Simulation summary

Compound, Case, Functional, Remark, "E_th (thermochemical, 0 K) [eV]"
gas-phase dissociative ionization e⁻ + ZnCl2(PMe3) → ZnCl(PMe3) + Cl⁺ + 2 e⁻, -, ωB97M-V//ωB97X-D3(BJ), not checked against measurements, 17.67
reaction SeH(NCO)(g) + e⁻ → SeH(g) + NCO⁺(g) + 2e⁻, -, B2GP-PLYP-D3(BJ)//ωB97X-D3(BJ), not checked against measurements, 14.25
gas-phase dissociative ionization e⁻ + GaHEt → GaEt + H⁺ + 2 e⁻, -, ωB97M-V//ωB97X-D3(BJ), not checked against measurements, 15.07
gas-phase ion-pair formation e⁻ + GaMe2(dmp) → GaMe2⁻ + dmp⁺ (rearranged) + e⁻, dmp: 3-dimethylaminopropyl, r²SCAN-D4//ωB97X-D3(BJ), not checked against measurements, 7.82
the gas-phase dissociative ionization e⁻ + GaH3(CO) → GaH2(CO)⁺ + H + 2 e⁻, -, PBE0-D3(BJ)//ωB97X-D3(BJ), not checked against measurements, 9.89
gas-phase dissociative ionization e⁻ + GeCl3(OEt) → GeCl2(OEt)⁺ + Cl + 2 e⁻, -, r²SCAN-D4//ωB97X-D3(BJ), not checked against measurements, 11.77
gas-phase ion-pair formation e⁻ + AlH2(NEtMe2) → AlH2⁻ + NEtMe2⁺ + e⁻, -, ωB97M-V//ωB97X-D3(BJ), not checked against measurements, 7.61
the gas-phase dissociative electron attachment e⁻ + SiF2Br → SiF2 + Br⁻, -, CCSD(T)//ωB97X-D3(BJ), not checked against measurements, -1.41
gas-phase dissociative electron attachment e⁻ + SiMe3(NHtBu) → SiMe2(NHtBu) + CH3⁻, -, ωB97M-V//ωB97X-D3(BJ), not checked against measurements, 3.92
"dissociative electron ionisation of an isolated WO₂(OH) molecule into WO₂⁺, neutral OH and 2 outgoing electrons", -, PBE0-D3(BJ)//ωB97X-D3(BJ), not checked against measurements, 13.99
the gas-phase dissociative electron attachment e⁻ + AuCl(PH3) → Au(PH3) + Cl⁻, -, r²SCAN-D4//ωB97X-D3(BJ), not checked against measurements, 0.90
gas-phase dissociative ionization e⁻ + OSiMe3 → SiMe3 + O⁺ + 2 e⁻, parent molecule: trimethylsiloxyl radical, r²SCAN-D4//ωB97X-D3(BJ), not checked against measurements, 18.69
appearance of O⁺ from gaseous SeO(OH) under electron impact (co-products: Se(OH) + 2 e⁻), -, B2GP-PLYP-D3(BJ)//ωB97X-D3(BJ), not checked against measurements, 17.72
the gas-phase dissociative electron attachment e⁻ + GeH(SiH3) → GeH⁻ + SiH3, -, r²SCAN-D4//ωB97X-D3(BJ), not checked against measurements, 0.96
reaction Te(NH₂)₂(g) + e⁻ → Te(NH₂)(g) + NH₂⁺(g) + 2e⁻, -, CCSD(T)//ωB97X-D3(BJ), not checked against measurements, 13.45
gas-phase dissociative electron attachment e⁻ + InCl2(OMe) → InCl(OMe)⁻ + Cl, -, CCSD(T)//ωB97X-D3(BJ), not checked against measurements, 0.70